Relaxed structures from a DFT study of Re on Mo's site beside O on Se's site in free-standing monolayer 2H-MoSe2

They can include metastable forms and reference structures, such as a clean host or a free molecule. Learned potentials proposed many of the starting structures, and made any amorphous part.

A slab (Mo35OReSe71, charge +2, net moment 1 μB), relaxed in r2SCAN+rVV10:
108
Lattice="19.822 0 0 -9.911 17.1663 0 0 0 19" pbc="T T F"
Se 0.001 1.889 7.703
Se 3.302 1.924 7.902
Se 16.521 1.925 7.901
Se -1.661 4.747 7.912
Se 1.662 4.747 7.913
Se 4.963 4.77 7.948
Se 14.861 4.77 7.947
Se 0.001 7.622 7.938
Se 9.912 13.341 7.947
Se -8.285 16.219 7.912
Se -4.957 16.211 7.936
Se 4.959 16.211 7.935
Se 8.286 16.218 7.913
Se 6.607 1.916 7.957
Se 9.912 1.91 7.97
Se 13.216 1.916 7.957
Se 8.259 4.772 7.972
Se 11.564 4.772 7.972
Se -3.303 7.62 7.961
Se 3.304 7.62 7.961
Se 6.612 7.63 7.973
Se 9.911 7.627 7.979
Se 13.21 7.63 7.973
Se -4.962 10.486 7.973
Se -1.657 10.487 7.965
Se 1.657 10.487 7.965
Se 4.963 10.486 7.973
Se 8.259 10.489 7.973
Se 11.563 10.489 7.972
Se 0.001 13.348 7.966
Se -6.619 13.356 7.954
Se -3.306 13.352 7.964
Se 3.307 13.352 7.964
Se 6.62 13.356 7.953
Se -1.655 16.218 7.961
Se 1.656 16.218 7.961
Re 0.001 0.117 9.486
Mo -1.547 2.783 9.502
Mo 1.548 2.783 9.502
Mo 3.276 0.021 9.564
Mo 6.588 0.007 9.611
Mo 9.911 -0.001 9.623
Mo 13.235 0.006 9.61
Mo 16.546 0.022 9.563
Mo 4.928 2.863 9.6
Mo 8.254 2.864 9.627
Mo 11.569 2.865 9.627
Mo 14.896 2.863 9.599
Mo 0 5.686 9.57
Mo 3.298 5.69 9.602
Mo 6.599 5.718 9.628
Mo 9.911 5.717 9.636
Mo 13.224 5.718 9.628
Mo 16.526 5.69 9.602
Mo -1.643 8.565 9.614
Mo 1.644 8.565 9.615
Mo 4.954 8.571 9.629
Mo 8.261 8.586 9.637
Mo 11.562 8.586 9.637
Mo 14.868 8.571 9.629
Mo -3.309 11.444 9.625
Mo 0 11.435 9.623
Mo 3.311 11.444 9.625
Mo 9.912 11.449 9.627
Mo -6.615 11.459 9.628
Mo 6.616 11.46 9.628
Mo -4.973 14.315 9.611
Mo -1.654 14.312 9.621
Mo 1.655 14.313 9.621
Mo 4.975 14.314 9.61
Mo 8.281 14.333 9.599
Mo 11.542 14.335 9.599
O 0 1.871 10.53
Se 3.206 1.916 11.223
Se 16.617 1.916 11.222
Se -1.609 4.663 11.216
Se 1.609 4.663 11.216
Se -8.335 16.316 11.198
Se 8.336 16.316 11.197
Se 6.577 1.911 11.271
Se 9.912 1.905 11.284
Se 13.247 1.911 11.27
Se 4.934 4.751 11.276
Se 8.25 4.765 11.292
Se 11.573 4.766 11.292
Se 14.889 4.751 11.276
Se -3.286 7.596 11.272
Se 0.001 7.578 11.26
Se 3.287 7.596 11.273
Se 6.603 7.625 11.293
Se 9.912 7.627 11.297
Se 13.219 7.624 11.292
Se -4.959 10.489 11.284
Se -1.654 10.476 11.278
Se 1.655 10.477 11.278
Se 4.96 10.489 11.284
Se 8.259 10.501 11.292
Se 11.563 10.501 11.293
Se -6.632 13.387 11.273
Se -3.315 13.363 11.275
Se 0.001 13.35 11.278
Se 3.316 13.363 11.275
Se 6.633 13.387 11.274
Se 9.911 13.378 11.273
Se -4.999 16.235 11.254
Se -1.667 16.222 11.277
Se 1.668 16.222 11.277
Se 5 16.235 11.253

A slab (Mo35OReSe71, charge +1), relaxed in r2SCAN+rVV10:
108
Lattice="19.822 0 0 -9.911 17.1663 0 0 0 19" pbc="T T F"
Se 0.001 1.892 7.7
Se 3.306 1.925 7.902
Se 16.518 1.925 7.897
Se -1.66 4.749 7.907
Se 1.662 4.749 7.91
Se 14.857 4.774 7.948
Se 0 7.627 7.941
Se 9.911 13.34 7.945
Se -8.285 16.218 7.91
Se -4.955 16.213 7.935
Se 4.955 16.213 7.93
Se 8.287 16.217 7.908
Se 6.606 1.916 7.959
Se 9.91 1.914 7.971
Se 13.215 1.916 7.954
Se 4.965 4.774 7.952
Se 8.261 4.772 7.978
Se 11.559 4.772 7.975
Se -3.308 7.621 7.961
Se 3.308 7.62 7.963
Se 6.611 7.629 7.979
Se 9.911 7.629 7.984
Se 13.21 7.63 7.977
Se -4.962 10.488 7.975
Se -1.655 10.487 7.967
Se 1.655 10.486 7.967
Se 4.962 10.487 7.975
Se 8.261 10.485 7.976
Se 11.561 10.486 7.976
Se 3.307 13.349 7.963
Se -6.617 13.354 7.958
Se -3.307 13.35 7.965
Se -0.001 13.351 7.967
Se 6.617 13.353 7.955
Se -1.653 16.217 7.965
Se 1.652 16.217 7.962
Re 0.001 0.119 9.48
Mo -1.55 2.785 9.495
Mo 1.55 2.786 9.498
Mo 3.276 0.019 9.56
Mo 6.589 0.007 9.611
Mo 9.911 0.005 9.623
Mo 13.233 0.007 9.606
Mo 16.546 0.019 9.556
Mo 4.93 2.865 9.6
Mo 8.252 2.862 9.629
Mo 11.571 2.862 9.627
Mo 14.892 2.865 9.595
Mo 0 5.686 9.567
Mo 3.293 5.689 9.602
Mo 6.602 5.718 9.632
Mo 9.911 5.721 9.641
Mo 13.22 5.718 9.628
Mo 16.528 5.689 9.598
Mo -1.649 8.564 9.613
Mo 1.649 8.565 9.614
Mo 4.954 8.574 9.631
Mo 8.259 8.584 9.641
Mo 11.563 8.584 9.64
Mo 14.868 8.574 9.63
Mo -3.309 11.443 9.626
Mo 0 11.44 9.623
Mo 3.308 11.443 9.625
Mo 6.617 11.455 9.628
Mo 9.911 11.453 9.628
Mo 13.205 11.455 9.629
Mo -4.971 14.319 9.61
Mo -1.657 14.309 9.621
Mo 1.657 14.309 9.619
Mo 4.971 14.319 9.606
Mo 8.282 14.334 9.594
Mo 11.54 14.335 9.596
O -0.001 1.875 10.521
Se 3.207 1.916 11.216
Se 16.614 1.916 11.212
Se -1.608 4.663 11.211
Se 1.606 4.663 11.213
Se 4.999 16.238 11.246
Se -8.336 16.317 11.192
Se 8.335 16.317 11.189
Se 6.575 1.91 11.271
Se 9.912 1.908 11.284
Se 13.248 1.91 11.267
Se 4.933 4.753 11.274
Se 8.252 4.764 11.294
Se 11.571 4.763 11.291
Se 14.889 4.753 11.27
Se -3.289 7.594 11.27
Se -0.001 7.58 11.255
Se 3.288 7.595 11.272
Se 6.601 7.625 11.295
Se 9.912 7.629 11.3
Se 13.222 7.623 11.292
Se -4.959 10.491 11.284
Se -1.652 10.476 11.276
Se 1.652 10.477 11.276
Se 4.958 10.492 11.284
Se 8.261 10.501 11.292
Se 11.561 10.5 11.293
Se -6.631 13.387 11.268
Se -3.317 13.361 11.274
Se 0.001 13.353 11.277
Se 3.318 13.362 11.272
Se 6.63 13.387 11.266
Se 9.91 13.382 11.27
Se -4.998 16.237 11.251
Se -1.665 16.22 11.274
Se 1.667 16.221 11.271

A slab (Mo35OReSe71, net moment 1 μB), relaxed in r2SCAN+rVV10:
108
Lattice="19.822 0 0 -9.911 17.1663 0 0 0 19" pbc="T T F"
Se 0 1.967 7.687
Se 3.294 1.929 7.911
Se 16.528 1.93 7.911
Se -1.666 4.786 7.914
Se 1.666 4.787 7.913
Se -4.972 16.211 7.948
Se 4.972 16.211 7.948
Se 6.6 1.913 7.971
Se 9.911 1.911 7.985
Se 13.222 1.912 7.971
Se 4.961 4.777 7.963
Se 8.26 4.767 7.991
Se 11.562 4.767 7.991
Se 14.861 4.777 7.963
Se -3.307 7.634 7.973
Se 0 7.649 7.95
Se 3.307 7.634 7.972
Se 6.608 7.627 7.992
Se 9.911 7.623 8
Se 13.214 7.627 7.993
Se -4.957 10.486 7.989
Se -1.654 10.498 7.98
Se 1.654 10.498 7.98
Se 4.956 10.486 7.988
Se 8.255 10.474 7.996
Se 11.566 10.474 7.996
Se -6.607 13.336 7.96
Se 6.607 13.336 7.96
Se 9.911 13.307 7.961
Se -3.309 13.354 7.982
Se 0 13.358 7.981
Se 3.309 13.354 7.982
Se -8.322 16.196 7.952
Se -1.657 16.218 7.979
Se 1.657 16.218 7.979
Se 8.324 16.197 7.953
Re 0 0.246 9.475
Mo -1.547 2.834 9.503
Mo 1.547 2.835 9.502
Mo 3.264 0.024 9.567
Mo 6.58 0.004 9.622
Mo 9.911 0.004 9.637
Mo 13.241 0.004 9.621
Mo 16.558 0.024 9.567
Mo 4.922 2.868 9.608
Mo 8.249 2.858 9.641
Mo 11.573 2.857 9.64
Mo 14.9 2.868 9.608
Mo -3.295 5.708 9.611
Mo 0 5.713 9.574
Mo 3.294 5.708 9.611
Mo 6.599 5.715 9.642
Mo 13.223 5.715 9.642
Mo -4.949 8.576 9.644
Mo -1.649 8.578 9.626
Mo 1.649 8.578 9.626
Mo 4.949 8.576 9.644
Mo -6.603 11.448 9.645
Mo -3.306 11.445 9.64
Mo 0 11.448 9.637
Mo 3.306 11.444 9.64
Mo 6.602 11.447 9.645
Mo 9.911 11.427 9.648
Mo -4.979 14.314 9.624
Mo -1.656 14.312 9.635
Mo 1.656 14.312 9.635
Mo 4.979 14.314 9.623
Mo 8.272 14.254 9.614
Mo 11.55 14.254 9.615
Mo 9.911 5.715 9.653
Mo 8.256 8.573 9.655
Mo 11.566 8.573 9.655
O -0.001 1.975 10.555
Se 3.19 1.922 11.218
Se 16.631 1.921 11.218
Se -1.608 4.695 11.224
Se 1.608 4.695 11.224
Se -8.376 16.304 11.164
Se 8.376 16.305 11.164
Se 6.565 1.908 11.278
Se 9.911 1.906 11.296
Se 13.257 1.908 11.278
Se 4.927 4.755 11.282
Se 8.249 4.758 11.303
Se 11.573 4.758 11.303
Se 14.894 4.754 11.282
Se -3.286 7.605 11.285
Se 0 7.597 11.267
Se 3.286 7.605 11.285
Se 6.596 7.619 11.306
Se 9.911 7.621 11.313
Se 13.226 7.618 11.306
Se -4.951 10.488 11.301
Se -1.65 10.485 11.29
Se 1.65 10.485 11.29
Se 4.951 10.488 11.301
Se 8.252 10.486 11.306
Se 11.569 10.486 11.306
Se 9.911 13.348 11.294
Se -6.618 13.369 11.297
Se -3.319 13.366 11.285
Se 0 13.359 11.292
Se 3.319 13.366 11.285
Se 6.618 13.368 11.297
Se -5.019 16.24 11.258
Se -1.671 16.223 11.285
Se 1.671 16.223 11.285
Se 5.019 16.24 11.258

A slab (Mo35OReSe71, charge -1), relaxed in r2SCAN+rVV10:
108
Lattice="19.822 0 0 -9.911 17.1663 0 0 0 19" pbc="T T F"
Se -0.001 2.005 7.677
Se 3.281 1.933 7.924
Se 16.539 1.933 7.924
Se -1.666 4.807 7.92
Se 1.665 4.808 7.919
Se 6.595 1.911 7.981
Se 9.91 1.909 7.995
Se 13.226 1.911 7.982
Se 4.955 4.775 7.977
Se 8.258 4.765 8.003
Se 11.563 4.765 8.003
Se 14.865 4.776 7.977
Se -3.305 7.641 7.983
Se 3.304 7.641 7.982
Se 6.605 7.625 8.007
Se 9.911 7.621 8.013
Se 13.216 7.625 8.007
Se -0.001 7.661 7.96
Se -4.953 10.484 8.001
Se -1.654 10.503 7.991
Se 1.652 10.503 7.991
Se 4.952 10.484 8
Se 8.25 10.469 8.012
Se 11.57 10.47 8.013
Se -6.598 13.324 7.96
Se 6.598 13.324 7.961
Se 9.91 13.288 7.971
Se -3.31 13.356 7.995
Se 0 13.36 7.99
Se 3.309 13.356 7.995
Se -8.349 16.173 7.982
Se -4.982 16.211 7.957
Se -1.66 16.219 7.988
Se 1.659 16.219 7.988
Se 4.982 16.211 7.957
Se 8.351 16.176 7.984
Re 0.001 0.32 9.463
Mo -1.533 2.862 9.51
Mo 1.531 2.863 9.508
Mo 3.254 0.02 9.571
Mo 6.577 0.004 9.629
Mo 9.911 0.004 9.646
Mo 13.245 0.004 9.629
Mo 16.568 0.022 9.572
Mo 4.917 2.863 9.618
Mo 8.247 2.853 9.65
Mo 11.574 2.853 9.65
Mo 14.903 2.864 9.618
Mo -3.291 5.72 9.622
Mo -0.001 5.728 9.584
Mo 3.289 5.72 9.622
Mo -1.65 8.585 9.637
Mo 1.649 8.585 9.637
Mo -0.001 11.454 9.647
Mo 8.26 14.202 9.627
Mo 11.561 14.201 9.627
Mo -4.985 14.311 9.632
Mo -1.654 14.313 9.644
Mo 1.653 14.314 9.644
Mo 4.984 14.311 9.632
Mo 6.596 5.711 9.653
Mo 9.911 5.713 9.664
Mo 13.224 5.712 9.653
Mo -4.943 8.576 9.656
Mo 4.943 8.576 9.656
Mo 8.255 8.568 9.668
Mo 11.566 8.568 9.668
Mo -6.591 11.45 9.657
Mo -3.304 11.446 9.651
Mo 3.303 11.445 9.651
Mo 6.59 11.448 9.657
Mo 9.91 11.418 9.662
O -0.002 2.028 10.585
Se -8.406 16.289 11.136
Se 8.407 16.293 11.137
Se 3.176 1.922 11.219
Se 16.644 1.922 11.221
Se -1.609 4.713 11.237
Se 1.608 4.713 11.236
Se 6.56 1.904 11.286
Se 9.91 1.903 11.304
Se 13.26 1.905 11.286
Se 4.921 4.752 11.289
Se 8.247 4.754 11.311
Se 11.574 4.754 11.312
Se 14.9 4.753 11.289
Se -3.283 7.611 11.298
Se -0.001 7.607 11.278
Se 3.283 7.611 11.297
Se 6.593 7.615 11.315
Se 9.911 7.618 11.323
Se 13.228 7.616 11.315
Se -4.946 10.487 11.312
Se -1.649 10.491 11.301
Se 1.648 10.49 11.301
Se 4.945 10.487 11.313
Se 8.245 10.481 11.315
Se 11.575 10.481 11.315
Se 9.91 13.33 11.31
Se -6.606 13.36 11.319
Se -3.32 13.37 11.291
Se 0 13.363 11.302
Se 3.319 13.369 11.291
Se 6.605 13.359 11.319
Se -5.032 16.242 11.263
Se -1.675 16.224 11.292
Se 1.674 16.224 11.292
Se 5.032 16.242 11.262

A slab (Mo35OReSe71, charge -1, net moment 2 μB), relaxed in r2SCAN+rVV10:
108
Lattice="19.822 0 0 -9.911 17.1663 0 0 0 19" pbc="T T F"
Se -0.003 1.968 7.686
Se 3.294 1.933 7.916
Se 16.521 1.933 7.916
Se -1.67 4.788 7.919
Se 1.663 4.789 7.918
Se 6.597 1.914 7.974
Se 9.907 1.912 7.991
Se 13.218 1.914 7.974
Se 4.959 4.779 7.968
Se 8.257 4.77 7.996
Se 11.557 4.77 7.996
Se 14.856 4.779 7.968
Se -3.311 7.636 7.976
Se -0.004 7.65 7.956
Se 3.303 7.637 7.976
Se 6.604 7.631 7.998
Se 9.907 7.626 8.004
Se 13.21 7.63 7.998
Se -4.959 10.486 7.994
Se -1.657 10.498 7.984
Se 1.649 10.499 7.985
Se 4.951 10.487 7.994
Se 8.252 10.479 8.002
Se 11.562 10.478 8.002
Se -6.605 13.334 7.962
Se 6.597 13.335 7.963
Se 9.907 13.318 7.975
Se -3.311 13.353 7.986
Se -0.004 13.357 7.984
Se 3.303 13.354 7.986
Se -8.324 16.197 7.956
Se -4.974 16.21 7.954
Se -1.66 16.218 7.984
Se 1.653 16.218 7.984
Se 4.967 16.21 7.954
Se 8.319 16.199 7.958
Re 0 0.252 9.475
Mo -1.546 2.833 9.503
Mo 1.539 2.834 9.502
Mo 3.263 0.026 9.569
Mo 6.579 0.008 9.624
Mo 9.907 0.004 9.639
Mo 13.236 0.008 9.624
Mo 16.552 0.027 9.569
Mo 4.925 2.869 9.61
Mo 8.243 2.858 9.643
Mo 11.572 2.858 9.643
Mo 14.891 2.869 9.61
Mo -3.3 5.713 9.614
Mo -0.003 5.713 9.577
Mo 3.292 5.714 9.614
Mo 6.596 5.719 9.645
Mo 13.218 5.718 9.645
Mo -4.951 8.577 9.647
Mo -1.654 8.579 9.629
Mo 1.646 8.58 9.629
Mo 4.943 8.578 9.647
Mo -3.308 11.445 9.643
Mo -0.004 11.45 9.64
Mo 3.3 11.446 9.643
Mo -6.604 11.45 9.648
Mo 6.596 11.451 9.648
Mo -4.981 14.308 9.626
Mo -1.657 14.31 9.638
Mo 1.65 14.31 9.638
Mo 4.973 14.309 9.626
Mo 8.248 14.26 9.619
Mo 11.567 14.259 9.619
Mo 9.907 5.719 9.656
Mo 8.254 8.575 9.658
Mo 11.56 8.575 9.658
Mo 9.908 11.431 9.651
O -0.003 1.978 10.558
Se 3.189 1.926 11.216
Se 16.626 1.926 11.216
Se -1.613 4.695 11.222
Se 1.606 4.695 11.223
Se -8.377 16.307 11.164
Se 8.373 16.31 11.162
Se 6.562 1.909 11.28
Se 9.907 1.907 11.295
Se 13.253 1.909 11.28
Se 4.925 4.756 11.282
Se 8.246 4.761 11.303
Se 11.568 4.761 11.303
Se 14.89 4.755 11.282
Se -3.29 7.607 11.287
Se -0.004 7.597 11.267
Se 3.282 7.608 11.287
Se 6.592 7.622 11.306
Se 9.907 7.623 11.314
Se 13.222 7.622 11.306
Se -4.953 10.488 11.302
Se -1.653 10.485 11.292
Se 1.645 10.486 11.292
Se 4.946 10.489 11.302
Se 8.249 10.491 11.306
Se 11.565 10.49 11.306
Se -6.614 13.367 11.302
Se -3.32 13.366 11.286
Se -0.004 13.359 11.294
Se 3.312 13.366 11.287
Se 6.607 13.368 11.301
Se 9.907 13.358 11.287
Se -5.022 16.239 11.256
Se -1.675 16.224 11.284
Se 1.667 16.224 11.285
Se 5.014 16.239 11.257

A slab (Mo35OReSe71, charge -2, net moment 1 μB), relaxed in r2SCAN+rVV10:
108
Lattice="19.822 0 0 -9.911 17.1663 0 0 0 19" pbc="T T F"
Se -0.004 1.996 7.675
Se 3.286 1.935 7.923
Se 16.528 1.935 7.923
Se -1.672 4.804 7.923
Se 1.663 4.804 7.922
Se 6.595 1.912 7.981
Se 9.907 1.911 8.001
Se 13.219 1.912 7.981
Se 4.954 4.779 7.979
Se 8.256 4.768 8.007
Se 11.558 4.768 8.008
Se 14.86 4.778 7.98
Se -3.311 7.643 7.983
Se 3.302 7.643 7.983
Se 6.603 7.63 8.01
Se 9.907 7.625 8.015
Se 13.211 7.63 8.011
Se -0.004 7.66 7.964
Se -4.958 10.487 8.005
Se -1.657 10.503 7.994
Se 1.648 10.503 7.993
Se 4.949 10.487 8.004
Se 8.248 10.475 8.016
Se 11.565 10.475 8.017
Se -6.6 13.328 7.961
Se 6.592 13.328 7.96
Se 9.907 13.3 7.979
Se -3.312 13.355 7.997
Se -0.004 13.359 7.991
Se 3.303 13.355 7.997
Se -8.343 16.181 7.979
Se -4.979 16.209 7.96
Se -1.662 16.218 7.992
Se 1.654 16.218 7.992
Se 4.971 16.209 7.96
Se 8.337 16.181 7.979
Re -0.003 0.306 9.465
Mo -1.535 2.851 9.505
Mo 1.528 2.851 9.504
Mo 3.259 0.025 9.571
Mo 6.577 0.009 9.629
Mo 9.907 0.004 9.647
Mo 13.237 0.009 9.629
Mo 16.556 0.024 9.57
Mo 4.923 2.863 9.617
Mo 14.891 2.863 9.617
Mo -3.296 5.726 9.622
Mo -0.004 5.724 9.582
Mo 3.287 5.727 9.622
Mo -1.657 8.584 9.637
Mo 1.649 8.584 9.637
Mo -0.004 11.456 9.648
Mo 8.244 14.214 9.626
Mo 11.569 14.215 9.627
Mo -4.989 14.305 9.633
Mo -1.655 14.31 9.645
Mo 1.646 14.31 9.645
Mo 4.98 14.305 9.632
Mo 8.24 2.854 9.651
Mo 11.574 2.854 9.651
Mo 6.594 5.717 9.654
Mo 9.907 5.72 9.666
Mo 13.219 5.717 9.654
Mo -4.946 8.577 9.658
Mo 4.937 8.577 9.657
Mo 8.255 8.57 9.669
Mo 11.558 8.57 9.669
Mo -3.307 11.447 9.652
Mo 3.298 11.447 9.652
Mo 9.907 11.427 9.663
Mo -6.596 11.458 9.658
Mo 6.588 11.458 9.658
O -0.003 2.014 10.576
Se -8.4 16.297 11.141
Se 8.393 16.297 11.14
Se 3.178 1.926 11.216
Se 16.636 1.925 11.216
Se -1.614 4.706 11.229
Se 1.606 4.706 11.229
Se 6.558 1.906 11.287
Se 9.907 1.905 11.301
Se 13.255 1.906 11.287
Se 4.918 4.754 11.285
Se 8.244 4.757 11.31
Se 11.57 4.757 11.31
Se 14.895 4.754 11.286
Se -3.288 7.612 11.298
Se -0.004 7.603 11.273
Se 3.28 7.612 11.298
Se 6.589 7.62 11.314
Se 9.907 7.621 11.325
Se 13.224 7.62 11.314
Se -4.951 10.49 11.311
Se -1.652 10.489 11.3
Se 1.643 10.49 11.299
Se 4.942 10.49 11.31
Se 8.243 10.487 11.313
Se 11.57 10.487 11.313
Se 9.907 13.343 11.302
Se -6.609 13.364 11.32
Se -3.322 13.37 11.291
Se -0.004 13.362 11.302
Se 3.313 13.37 11.29
Se 6.6 13.364 11.32
Se -5.03 16.241 11.26
Se -1.678 16.224 11.29
Se 1.669 16.224 11.29
Se 5.022 16.241 11.259

A slab (Mo35OReSe71, charge -2, net moment 3 μB), relaxed in r2SCAN+rVV10:
108
Lattice="19.822 0 0 -9.911 17.1663 0 0 0 19" pbc="T T F"
Se -0.004 1.984 7.679
Se 3.297 1.929 7.921
Se 16.518 1.929 7.921
Se -1.67 4.79 7.929
Se 1.664 4.789 7.929
Se 6.6 1.911 7.984
Se 9.908 1.913 8.002
Se 13.216 1.912 7.984
Se 4.958 4.781 7.978
Se 8.256 4.773 8.005
Se 11.559 4.773 8.006
Se 14.858 4.781 7.977
Se -3.311 7.641 7.987
Se 3.304 7.641 7.986
Se 6.605 7.634 8.007
Se 9.908 7.629 8.014
Se 13.211 7.634 8.007
Se -0.003 7.655 7.967
Se -4.96 10.491 8.004
Se -1.657 10.502 7.994
Se 1.651 10.502 7.994
Se 4.954 10.491 8.003
Se 8.255 10.48 8.009
Se 11.561 10.48 8.009
Se -6.608 13.338 7.969
Se 6.602 13.338 7.969
Se 9.908 13.321 7.983
Se -3.31 13.354 7.995
Se -0.003 13.357 7.993
Se 3.304 13.354 7.995
Se -8.321 16.205 7.966
Se -4.963 16.206 7.955
Se -1.657 16.217 7.99
Se 1.651 16.217 7.99
Se 4.958 16.206 7.955
Se 8.314 16.203 7.964
Re -0.006 0.27 9.473
Mo -1.55 2.83 9.506
Mo 1.543 2.829 9.506
Mo 3.287 0.024 9.572
Mo 6.583 0 9.63
Mo 9.908 0.001 9.646
Mo 13.233 0 9.63
Mo 16.53 0.024 9.572
Mo 4.925 2.868 9.616
Mo 14.891 2.868 9.616
Mo -3.296 5.718 9.622
Mo -0.003 5.718 9.584
Mo 3.289 5.718 9.622
Mo -1.656 8.585 9.637
Mo 1.649 8.586 9.637
Mo -0.003 11.45 9.648
Mo -4.981 14.311 9.633
Mo -1.656 14.311 9.645
Mo 1.65 14.311 9.645
Mo 4.974 14.311 9.632
Mo 8.251 14.263 9.623
Mo 11.565 14.263 9.623
Mo 8.242 2.861 9.65
Mo 11.573 2.861 9.65
Mo 6.596 5.722 9.652
Mo 9.908 5.72 9.664
Mo 13.22 5.722 9.652
Mo -4.952 8.583 9.656
Mo 4.946 8.583 9.656
Mo 8.255 8.578 9.666
Mo 11.561 8.578 9.667
Mo -3.307 11.448 9.651
Mo 3.302 11.449 9.651
Mo 9.908 11.434 9.658
Mo -6.607 11.453 9.656
Mo 6.601 11.452 9.656
O -0.004 1.989 10.574
Se 3.192 1.921 11.219
Se 16.624 1.921 11.219
Se -1.613 4.693 11.225
Se 1.607 4.693 11.225
Se -8.379 16.32 11.16
Se 8.371 16.318 11.161
Se 6.564 1.906 11.283
Se 9.908 1.908 11.298
Se 13.252 1.907 11.283
Se 4.923 4.756 11.285
Se 8.245 4.763 11.309
Se 11.571 4.763 11.309
Se 14.892 4.756 11.285
Se -3.29 7.611 11.293
Se -0.003 7.601 11.271
Se 3.284 7.611 11.293
Se 6.593 7.624 11.313
Se 9.908 7.626 11.321
Se 13.223 7.624 11.313
Se -4.955 10.494 11.308
Se -1.653 10.489 11.299
Se 1.647 10.489 11.299
Se 4.949 10.494 11.308
Se 8.252 10.493 11.314
Se 11.564 10.493 11.314
Se -6.618 13.372 11.308
Se -3.32 13.368 11.292
Se -0.003 13.36 11.3
Se 3.314 13.368 11.292
Se 6.611 13.372 11.307
Se 9.908 13.364 11.292
Se -5.014 16.236 11.266
Se -1.672 16.223 11.292
Se 1.666 16.223 11.292
Se 5.008 16.237 11.265

A slab (Mo35OReSe71, charge -2, net moment 1 μB), relaxed in r2SCAN+rVV10:
108
Lattice="19.822 0 0 -9.911 17.1663 0 0 0 19" pbc="T T F"
Se 0.047 1.89 7.698
Se 8.174 16.154 7.832
Se 3.324 1.946 7.918
Se 16.535 1.91 7.924
Se -1.647 4.737 7.92
Se 1.671 4.781 7.906
Se -4.945 16.208 7.925
Se 4.917 16.196 7.943
Se 6.614 1.912 7.975
Se 9.913 1.91 7.987
Se 13.223 1.908 7.97
Se 4.973 4.785 7.966
Se 8.266 4.774 7.99
Se 11.568 4.772 7.992
Se 14.874 4.767 7.967
Se -3.301 7.62 7.971
Se -0.002 7.631 7.954
Se 3.306 7.634 7.968
Se 6.614 7.64 7.991
Se 9.915 7.637 7.997
Se 13.218 7.632 7.991
Se -4.959 10.491 7.986
Se -1.658 10.487 7.975
Se 1.644 10.488 7.976
Se 4.949 10.486 7.984
Se 8.262 10.5 7.989
Se 11.565 10.501 7.992
Se -0.011 13.346 7.975
Se 3.283 13.339 7.971
Se 6.588 13.338 7.971
Se -6.613 13.369 7.962
Se -3.31 13.351 7.981
Se 9.907 13.369 7.97
Se -1.655 16.211 7.974
Se 1.633 16.206 7.971
Se -8.368 16.303 8.015
Re 19.514 0.107 9.492
Mo -1.499 2.786 9.504
Mo 1.613 2.857 9.511
Mo 3.366 0.05 9.573
Mo 4.951 2.879 9.613
Mo 8.257 2.864 9.639
Mo 11.578 2.857 9.637
Mo 14.899 2.857 9.606
Mo -3.282 5.696 9.61
Mo 0.01 5.694 9.575
Mo 3.293 5.718 9.608
Mo 6.611 5.729 9.639
Mo 9.914 5.726 9.648
Mo 13.232 5.718 9.638
Mo -4.943 8.577 9.638
Mo -1.65 8.572 9.622
Mo 1.648 8.573 9.622
Mo 4.948 8.58 9.639
Mo 8.262 8.593 9.648
Mo 11.568 8.591 9.648
Mo -3.304 11.441 9.635
Mo -0.01 11.439 9.632
Mo 3.293 11.439 9.634
Mo 6.596 11.447 9.638
Mo -6.605 11.464 9.637
Mo 9.911 11.464 9.637
Mo -8.255 14.32 9.611
Mo -4.969 14.328 9.62
Mo -1.655 14.305 9.631
Mo 1.639 14.3 9.63
Mo 4.936 14.298 9.616
Mo 8.229 14.355 9.599
Mo 6.618 17.122 9.562
Mo -3.319 17.154 9.62
Mo -0.005 17.161 9.634
Mo 3.291 17.16 9.616
O 0.056 1.889 10.495
Se -8.424 16.395 11.103
Se 3.231 1.933 11.225
Se 16.631 1.896 11.207
Se -1.593 4.654 11.222
Se 1.623 4.702 11.233
Se 6.586 1.905 11.276
Se 9.915 1.905 11.288
Se 13.256 1.901 11.271
Se 14.904 4.745 11.273
Se 4.939 4.77 11.276
Se 8.256 4.768 11.298
Se 11.578 4.764 11.294
Se -3.282 7.596 11.279
Se -0.001 7.585 11.258
Se 3.288 7.609 11.281
Se 6.603 7.634 11.297
Se 9.915 7.637 11.302
Se 13.229 7.626 11.295
Se -4.955 10.494 11.291
Se -1.654 10.476 11.285
Se 1.641 10.476 11.284
Se 4.945 10.49 11.292
Se 8.261 10.512 11.296
Se 11.566 10.514 11.292
Se -0.009 13.347 11.287
Se -6.622 13.396 11.286
Se -3.319 13.361 11.278
Se 3.295 13.351 11.284
Se 6.603 13.375 11.269
Se 9.901 13.408 11.264
Se -4.987 16.231 11.282
Se -1.666 16.214 11.284
Se 1.649 16.21 11.283
Se 4.963 16.222 11.251
Se 8.226 16.259 11.282
